Calculated properties

crystal	symmetry	system	method	remark	energy of substitution [eV]
monoclinic Zr3Ta4C7	Cm	Hf_Zr (site 2 of 3), 1 in 9	DFT-LDA	doubtful: it includes the strain energy of another functional's geometry	-0.22